Computed values

At the rev-vdW-DF2//r2SCAN+rVV10 level, the reaction Si(OH)(OtBu)3 → C12H27O4Si* + H* (by O-H scission; Si(OH)(OtBu)3 = tris(tert-butoxy)(hydroxy)silane) at a full inhibitor layer of butanethiol (bound by BuSH → C4H9S* + ½ H2; 6.1 per nm²) on clean Cu(111) surface (1.48 nm² cell) (remark: not checked against measurements; a structure isn't fully relaxed; a surface atom is drawn up, over an unknown barrier; an inhibitor lifts off the surface, over an unknown barrier; from a constrained structure, not a true saddle; includes a rearrangement of the surface) shows a transition-state level, with the zero of energy at the separated reactants of 3.83 eV, a ΔE‡ (from the adsorbed state) of 4.35 eV and a shift of the transition-state energy by the inhibitor, inhibited less uninhibited surface, each at its best site of 3.80 eV.
At the r2SCAN+rVV10 level, the reaction Hf(NMe2)4 → C8H23HfN4* + H* (by C-H scission, on the surface's metal atoms; Hf(NMe2)4 = tetrakis(dimethylamido)hafnium) at a full inhibitor layer of (dimethylamino)trimethylsilane (bound by SiMe3(NMe2) → SiC3H9* + C2H6N*; 1.1 per nm²) on (0001) face of ruthenium with atomic oxygen adsorbed in one of every four hcp hollows (2×2 periodicity) (1.76 nm² cell) (remark: not checked against measurements; the inhibitors move aside, over an unknown barrier) shows a transition-state level, with the zero of energy at the separated reactants of -0.02 eV, a ΔE‡ (from the adsorbed state) of 1.01 eV, a shift of the transition-state energy by the inhibitor, inhibited less uninhibited surface, each at its best site of 2.52 eV and an E(adsorbed products) − E(separated reactants) of -1.49 eV.
At the ωB97M-V//r2SCAN+rVV10 level, the reaction O-[C4H11Si]* + MoO2Cl2 → O-MoOCl2(O[C4H11Si])* at a full inhibitor layer of butylsilane (bound by SiH3(nBu) + H* → SiC4H11* + H2; 2.7 per nm²), less one molecule per cell, on amorphous Al2O3 with 7.2 OH per nm² (1.11 nm² cell) (remark: not checked against measurements; an unconfirmed saddle; one patch of a glass that a learned potential made; the slab has a lower form; the top may be a constrained point on the way into the layer) shows a transition-state level, with the zero of energy at the separated reactants of -0.11 eV and a ΔE‡ (from the adsorbed state) of 0.62 eV.
At the rev-vdW-DF2//r2SCAN+rVV10 level, the reaction Ru(EtCp)2 → C14H17Ru* + H* (by C-H scission; Ru(EtCp)2 = bis(ethylcyclopentadienyl)ruthenium) on clean Rh(111) surface (0.99 nm² cell) (remark: r2SCAN+rVV10 missed its lab check on barriers; a higher saddle may lie on the way; crowded by its periodic images; its electronic state is in doubt; r2SCAN+rVV10's magnetism here may be an artefact) shows a transition-state level, with the zero of energy at the separated reactants of -1.43 eV.
At the optB88-vdW//r2SCAN+rVV10 level, the reaction Ru(EtCp)2 → C14H17Ru* + H* (by C-H scission, and then H2O leaves to the gas; Ru(EtCp)2 = bis(ethylcyclopentadienyl)ruthenium) at a full inhibitor layer of 3-hexyne (bound by hexyne + H* → C6H11*; 2.8 per nm²), less one molecule per cell, on wurtzite CoO(0001) with 5.7 bridging OH per nm² (a model of cobalt's native oxide) (1.40 nm² cell) (remark: not checked against measurements; this method nearly closes the oxide's gap) shows a transition-state level, with the zero of energy at the separated reactants of 0.26 eV, a ΔE‡ (from the adsorbed state) of 1.43 eV, a shift of the transition-state energy by the inhibitor, inhibited less uninhibited surface, each at its best site of 0.29 eV, an E(adsorbed products) − E(separated reactants) of -0.08 eV and an E(separated products) − E(separated reactants) of 0.87 eV.
At the rev-vdW-DF2//r2SCAN+rVV10 level, the reaction Hf(NEtMe)4 → C12H31HfN4* + H* (by C-H scission; Hf(NEtMe)4 = tetrakis(ethylmethylamido)hafnium) at a full inhibitor layer of butanethiol (bound by BuSH → C4H9S* + ½ H2; 6.1 per nm²), less one molecule per cell, on clean W(110) surface (1.48 nm² cell) (remark: not checked against measurements; a higher saddle may lie on the way; the reference layer relaxed to a lower form) shows a transition-state level, with the zero of energy at the separated reactants of 2.04 eV, a ΔE‡ (from the adsorbed state) of 2.66 eV and a shift of the transition-state energy by the inhibitor, inhibited less uninhibited surface, each at its best site of 4.86 eV.
At the ωB97M-V//r2SCAN+rVV10 level, the reaction Ru(acac)2(CO)2 → Ru(acac)2(CO)* + CO (Ru(acac)2(CO)2 = bis(acetylacetonato)dicarbonylruthenium) at a full inhibitor layer of acetic acid (bound by AcOH + OH* → C2H3O2* + H2O; 0.7 per nm²) on methylated a-SiO2 representing SiOCH, with surface densities of 2.8 nm⁻² for Si-CH3 and 1.4 nm⁻² for OH (1.45 nm² cell) (remark: not checked against measurements; one patch of a glass that a learned potential made; the slab may have a lower form) shows a transition-state level, with the zero of energy at the separated reactants of 0.70 eV, a shift of the transition-state energy by the inhibitor, inhibited less uninhibited surface, each at its best site of 0.43 eV, an E(adsorbed products) − E(separated reactants) of 0.28 eV and an E(separated products) − E(separated reactants) of 0.61 eV.
According to rev-vdW-DF2//r2SCAN+rVV10, the reaction [C6H6N]* + TiBr4 → Br* + [C6H6N]TiBr3 at a full inhibitor layer of aniline (bound by aniline → C6H6N* + ½ H2; 4.5 per nm²) on clean TiN(100) surface (1.78 nm² cell) (remark: not checked against measurements) has a transition-state level, with the zero of energy at the separated reactants of 1.84 eV and a ΔE‡ (from the adsorbed state) of 2.24 eV.
According to r2SCAN+rVV10, the reaction Ru(tmm)(CO)3 → Ru(tmm)(CO)2* + CO (Ru(tmm)(CO)3 = tricarbonyl(trimethylenemethane)ruthenium) at a full inhibitor layer of 3-hexyne (bound by hexyne + H* → C6H11*; 2.7 per nm²) on a-WO3 with 4.1 OH/nm² (W native oxide model) (1.46 nm² cell) (remark: not checked against measurements; from a constrained structure, not a true saddle; one patch of a glass that a learned potential made) has a transition-state level, with the zero of energy at the separated reactants of 1.52 eV, a ΔE‡ (from the adsorbed state) of 2.22 eV and a shift of the transition-state energy by the inhibitor, inhibited less uninhibited surface, each at its best site of 0.59 eV.
At the HSE06-D3(BJ)//r2SCAN+rVV10 level, the reaction HfCl4 → HfCl3* + Cl* at a full inhibitor layer of hexafluoroacetylacetone (enol) (bound by Hhfac + OH* → C5HO2F6* + H2O; 2.5 per nm²), less one molecule per cell, on amorphous HfO2 with 6.7 OH per nm² (1.19 nm² cell) (remark: not checked against measurements; one patch of a glass that a learned potential made; the reference layer relaxed to a lower form) shows a transition-state level, with the zero of energy at the separated reactants of -1.23 eV, a ΔE‡ (from the adsorbed state) of 0.41 eV, a shift of the transition-state energy by the inhibitor, inhibited less uninhibited surface, each at its best site of 1.14 eV and an E(adsorbed products) − E(separated reactants) of -2.05 eV.
At the r2SCAN+rVV10 level, the reaction Ru(tmm)(CO)3 → C7H5O3Ru* + H* (by C-H scission; Ru(tmm)(CO)3 = tricarbonyl(trimethylenemethane)ruthenium) at a full inhibitor layer of pyridine (bound by pyridine → C5H4N* + ½ H2; 4.2 per nm²), less one molecule per cell, on bare Pt(111) (1.67 nm² cell) (remark: not checked against measurements; the inhibitors move aside, over an unknown barrier; the top may be a constrained point on the way into the layer) shows a transition-state level, with the zero of energy at the separated reactants of 0.06 eV and a shift of the transition-state energy by the inhibitor, inhibited less uninhibited surface, each at its best site of 3.09 eV.
According to rev-vdW-DF2//r2SCAN+rVV10, the reaction [C8H17O3P]H* + MoCl5 → [C8H17O3P]MoCl4* + HCl at a full inhibitor layer of octylphosphonic acid (bound by OctPO3H2 → PC8H18O3* + ½ H2; 5.9 per nm²) on clean Mo(110) surface (1.54 nm² cell) (remark: not checked against measurements; from a constrained structure, not a true saddle) has a transition-state level, with the zero of energy at the separated reactants of 7.06 eV.
According to ωB97M-V//r2SCAN+rVV10, the reaction O-H* + HfCl4 → O-HfCl3* + HCl at a full inhibitor layer of (dimethylamino)trimethylsilane (bound by SiMe3(NMe2) + H* → SiC3H9* + C2H7N; 3.4 per nm²), less one molecule per cell, on Si(100)-(2×1):OH,H (one pair per dimer, OH confined to one side of the dimer row) (1.18 nm² cell) (remark: not checked against measurements; from a constrained structure, not a true saddle) has a transition-state level, with the zero of energy at the separated reactants of -0.06 eV, a ΔE‡ (from the adsorbed state) of 1.15 eV and a shift of the transition-state energy by the inhibitor, inhibited less uninhibited surface, each at its best site of 0.58 eV.
At the optB88-vdW//r2SCAN+rVV10 level, the reaction [C5H7O2]* + CoCp(CO)2 → [C5H7O2]Co(C5H5)(CO)* + CO (CoCp(CO)2 = dicarbonyl(cyclopentadienyl)cobalt) at a full inhibitor layer of acetylacetone (enol) (bound by Hacac → C5H7O2* + ½ H2; 2.7 per nm²), less one molecule per cell, on clean Co(0001) surface (1.47 nm² cell) (remark: not checked against measurements; from a constrained structure, not a true saddle) shows a transition-state level, with the zero of energy at the separated reactants of -1.01 eV and a ΔE‡ (from the adsorbed state) of 1.09 eV.
According to HSE06-D3(BJ)//r2SCAN+rVV10, the reaction N-H* + Ru(EtCp)2 → N-Ru(EtCp)* + EtCpH (Ru(EtCp)2 = bis(ethylcyclopentadienyl)ruthenium) at a full inhibitor layer of octylphosphonic acid (bound by OctPO3H2 + NH2* → PC8H18O3* + NH3; 4.3 per nm²) on amorphous Si3N4 film surface with NH2 and NH site densities of 4.3 and 4.3 nm⁻², respectively (1.16 nm² cell) (remark: not checked against measurements; from a constrained structure, not a true saddle; its edge-sharing tetrahedra may be unusually reactive; one patch of a glass that a learned potential made; other bonds change too; the slab has a lower form) has a transition-state level, with the zero of energy at the separated reactants of 8.03 eV, a ΔE‡ (from the adsorbed state) of 8.63 eV and a shift of the transition-state energy by the inhibitor, inhibited less uninhibited surface, each at its best site of 6.35 eV.
At the r2SCAN+rVV10 level, the reaction [C2H3O2]* + MoO2Cl2 → Cl* + [C2H3O2]MoO2Cl* at a full inhibitor layer of acetic acid (bound by AcOH → C2H3O2* + ½ H2; 5.2 per nm²) on bare cubic TaN(100), distorted (1.54 nm² cell) (remark: not checked against measurements; an unconfirmed saddle; the ideal slab's distortion is peculiar to this cell) shows a transition-state level, with the zero of energy at the separated reactants of -0.10 eV.